First-principles data

When Sr$_2$CdSi (Amm2) (lattice parameters set to Sr$_2$InSi values) is calculated with r2SCAN (remark: doubtful), the electron-phonon coupling constant λ is 0.346 and the electrons' mean free path at 300 K is 3.521 nm.

We ran r2SCAN on MgZrZnSn (Pmmm) and found that its electron-phonon coupling constant λ is 0.208 and its electrons' mean free path at 300 K is 15.63 nm.

We ran PBEsol on face-centered tetragonal In (-1.5% isotropic strain within the (100) plane) and found that its electron-phonon coupling constant λ is 0.806 and its electrons' mean free path at 300 K is 10.91 nm. Experiment gives unstrained In (I4/mmm) an electron–phonon coupling constant of 0.81 (empirical, from tunnelling, Tc and specific heat).

We ran r2SCAN on ZrGe (Pnma) and found that its electron-phonon coupling constant λ is 0.135 and its electrons' mean free path at 300 K is 16.95 nm.